Task: estimate the r²SCAN on r²SCAN+rVV10 geometries result for a surface Co atom (bonded to H and 9 Co, and to S of the adsorbate; 0.2 Å above the adsorbate-free surface's top heavy atom; one of 2 alike) beside reacted H2S (split into S (on Co) and 2 × H (on Co)) on adsorbate-free Co(0001) (surface coverage 1.19 nm⁻²) (remark: other products may be lower).
Answer: Q_Bader of Co (ground state) 0.19 e, Co Bader charge (core-hole state, incl. hole charge) 0.05 e, Co local magnetic moment (spin part, ground state) 1.70 μ_B and Co local spin moment in the core-ionized state 0.35 μ_B